Calculated properties

Task: estimate the r²SCAN result for Ti5Ta2Pd (Fmm2).
Answer: ⟨q_Bader⟩(Ti) 0.86 e, ⟨q_Bader⟩(Ta) -1.20 e and ⟨q_Bader⟩(Pd) -1.89 e

Task: estimate the r²SCAN result for EuMg2Si2 (I4/mmm).
Answer: ⟨q_Bader⟩(Eu) 1.28 e, ⟨q_Bader⟩(Mg) 1.51 e and ⟨q_Bader⟩(Si) -2.15 e